Simulation summary

formula & space group & functional & result \\
\hline
Mn2Ag4GaPb & R-3m & PBEsol & N(E) within ~0.2 eV of EF 0.360 states/eV per atom; electron spin polarization in an energy window around EF -21.40 %; max. atomic spin moment ms 3.863 μB \\
ZrN & P63/mmc & PBE & N(E) within ~0.2 eV of EF 0.275 states/eV per atom; average Fermi velocity 4.586 10⁵ m/s \\